HSE06 hybrid DFT run on Hf2WSi2 (space group P4/mbm) finished: compression modulus = 193 GPa
HSE06 hybrid DFT run on NbCrTe5 (space group P21/m), (010) surface, 9.6 Å film finished: largest atomic spin magnetic moment = 3.532 Bohr magnetons
DFT-LDA run on VSn3SSe7 (space group Pm), 2D form, 1L finished: total magnetic moment per atom = 0.07 Bohr magnetons per atom
DFT (PBEsol) run on K3NO3 (space group I4cm), S_O center (6-fold site), substitution level 1/12 finished: substitutional energy = 0.66 eV
DFT-LDA run on Ti3Ge (space group Cmcm), (001)-oriented surface, 9.1 Å thick layer finished: near-Fermi-level density of states (DOS, window half-width ≈ 0.2 eV) = 1.368 states/eV per atom
DFT (PBEsol) run on ScRh2NiB (space group P4/mmm), neutral V_Sc center, pure-element reservoirs, 30-atom supercell finished: E_f = 5.66 eV
rMS-RPBEl run on NbRh5, thin film exposing the (100) face, thickness of about 8 Å, with substitution of the outermost Nb by Ta finished: calculated band-gap energy = 0.00 eV
DFT-LDA run on La2Zn2Al3 (space group P21/m), neutral V_Zn center, pure-element reservoirs, 28-atom supercell (remark: doubtful: it includes the strain energy of another functional's geometry) finished: E_f = 1.50 eV
SevenNet-0 (machine-learned potential) run on ZrNiAuAl (space group P-3m1) finished: C44 = 29.64 GPa, ν_VRH = 0.403, longitudinal sound speed in the polycrystalline material = 4.335 km s⁻¹, polycrystalline transverse sound velocity = 1.746 km s⁻¹, elastic-constant Debye temperature TD = 229.1 K
HSE06 hybrid DFT run on MgNbRuAl (space group F-43m), (110)-oriented surface, 13.3 Å thick layer finished: calculated band-gap energy = 0.00 eV
HSE06 hybrid DFT run on Cu2ZnSiSSe3 (space group Cm), (010) surface, 7.7 Å film finished: calculated band-gap energy = 2.32 eV
DFT (PBEsol) run on ordered RbCl0.8I0.2 (space group C2/m) finished: calculated minimum direct energy gap = 3.906 eV
HSE03 run on Mn4BeSn7 (space group Imm2), large pair separation (remark: doubtful: it includes the strain energy of another functional's geometry) finished: energy of the pair relative to the two isolated defects = -0.154 eV
r2SCAN meta-GGA run on ordered FrZn0.5Cd0.5Sb0.25As0.75 (space group Imm2) finished: formation energy from the elements = -0.44 eV/atom
HSE06 hybrid DFT run on Mg2Sc3Cu (space group P4/mmm), (110)-oriented surface, 6.9 Å thick layer finished: calculated band-gap energy = 0.00 eV
DFT (PBEsol) run on LaTa2N4 (space group Cmcm), Hf_La center, substitution level 1/6 finished: substitutional energy = 0.62 eV
HSE06 hybrid DFT run on Ca2MoO5 (space group C2), (100)-oriented surface, 12.9 Å thick layer finished: surface energy per unit area = 1.02 J m⁻²
optPBE-vdW run on MgSc2Hf (space group R-3m), (11-20)-oriented surface, 11.1 Å thick layer finished: near-Fermi-level density of states (DOS, window half-width ≈ 0.2 eV) = 1.361 states/eV per atom
vdW-DF-cx run on BaFeSi3, thin film exposing the (100) face, slab thickness of about 8 Å, surface indexed in the ordered cell finished: near-Fermi-level density of states (DOS, window half-width ≈ 0.2 eV) = 0.811 states/eV per atom, spin polarization P close to the Fermi level = -28.63 %, largest atomic spin magnetic moment = 2.130 Bohr magnetons
optPBE-vdW run on La2AuGe (space group Fm-3m), (110)-oriented surface, 10.5 Å thick layer finished: electron work function = 3.19 eV
PET-OMAD-S+D3(BJ) (machine-learned potential) run on ordered Rb1.5K0.5AgSb (space group Pm), Na_K center, substitution level 1/4 finished: substitutional energy = 0.31 eV
DFT (PBEsol) run on ZrNb2MoN4 (space group P3m1), neutral V_N center (next to 3 Mo and 3 Nb), 32 atoms per supercell finished: near-Fermi-level density of states (DOS, window half-width ≈ 0.4 eV) = 0.425 states/eV per atom
r2SCAN meta-GGA run on Zn2Sn2NAs3 (space group C2) finished: unit cell dimension a = 12.34 Å, unit-cell parameter b = 5.627 Å, lattice parameter c = 5.581 Å
r2SCAN meta-GGA run on MgAg2TeSe4 (space group Imma), (110) surface, 13.9 Å film finished: electron work function = 4.94 eV